compound & system & method & remark & log10 of net reaction events per site per second at 250 °C, disregarding competing reactions & log10 of net reaction events per site per second at 400 °C, disregarding competing reactions & log10 of net reaction events per site per second at 550 °C, disregarding competing reactions \\
\hline
amorphous SiO₂ surface with an OH density of 4.1 nm⁻² & reaction O-H* + MoCl5 → O-MoCl4* + HCl at a full inhibitor layer of trimethoxy(propyl)silane (bound by Si(nPr)(OMe)3 + H* → SiC5H13O2* + CH4O; 2.8 per nm²), less one molecule per cell,, in-plane cell area 1.45 nm², pressure of the gas 10 Pa & transition-state theory on r²SCAN+rVV10 & not checked against measurements; one patch of a glass that a learned potential made; the slab has a lower form; with estimated vibrations & 0.1 & -0.1 & -0.3 \\